{"compound": "SnAl2CdN4", "space_group": "Pc", "method": "r2SCAN", "calculated density [g/cm^3]": 5.58, "energy above the lowest-energy combination of other phases [meV per atom]": 82, "cohesive energy (E_coh) [eV per atom]": 4.57}
{"compound": "MnLiF3", "space_group": "R3c", "method": "PBE", "calculated density [g/cm^3]": 3.42, "energy above the lowest-energy combination of other phases [meV per atom]": 14, "cohesive energy (E_coh) [eV per atom]": 4.36}